Calculated properties

the reaction CH3OH* → CH3* + OH* on Rh(100) by harmonic transition-state theory on RPBE//rev-vdW-DF2 -> log10 of the forward rate constant in s⁻¹ at 200 °C -3.7, log10 of the forward rate constant in s⁻¹ at 300 °C -0.9, log10 of the forward rate constant in s⁻¹ at 400 °C 1.1, 300 °C reverse rate constant per site at unit coverages, log10(k/s⁻¹) -3.7, base-10 logarithm of the reactive sticking coefficient at 300 °C -16.4